## amorphous InGaZnO4 cooled from the melt at 270 K/ps, Ga atom (bonded to 5 O; to 4 O without the defect; 3.29 Å from the defect) at an O vacancy (charge +2; the missing O was bonded to 2 In, 1 Ga and 1 Zn; nearest metals In at 2.3 Å, Zn at 2.5 Å, In at 3.0 Å, Ga at 3.3 Å and Ga at 3.4 Å)
HSE06 on r²SCAN geometries results
remark: such values missed their lab check; a learned potential made the glass; includes a lasting rearrangement of the glass
C_Q (e²qQ/h) of ⁷¹Ga: -4.3 MHz

## a-Ga2O3, Ga atom (bonded to 4 O; to 5 O without the defect; 2.47 Å from the defect) at interstitial H (charge +1; as a hydroxyl; nearest metals Ga at 2.4 Å, Ga at 2.5 Å, Ga at 2.5 Å, Ga at 2.7 Å and Ga at 2.8 Å)
HSE06 on r²SCAN geometries results
remark: such values missed their lab check; a learned potential made the glass
C_Q (e²qQ/h) of ⁷¹Ga: 12.5 MHz

## a-InGaZnO (In:Ga:Zn = 2:1:1), Ga atom (bonded to 4 O and 1 H; to 5 O without the defect; 1.71 Å from the defect) at interstitial H (charge -1; as H on metal; nearest metals Ga at 1.7 Å, Ga at 1.7 Å, Ga at 2.8 Å, Ga at 3.1 Å and Zn at 3.3 Å)
HSE06 on r²SCAN geometries results
remark: such values missed their lab check; a learned potential made the glass; usually not the lowest form at this charge
C_Q (e²qQ/h) of ⁷¹Ga: 12.6 MHz

## a-InGaZnO (In:Ga:Zn = 1:3:2), Ga atom (bonded to 4 O; 3.58 Å from the defect) at interstitial H (charge +1; as a hydroxyl; nearest metals Ga at 2.5 Å, Zn at 2.7 Å, In at 2.8 Å, Ga at 3.4 Å and Ga at 3.4 Å)
HSE06 on r²SCAN geometries results
remark: such values missed their lab check; a learned potential made the glass
C_Q (e²qQ/h) of ⁷¹Ga: 21.5 MHz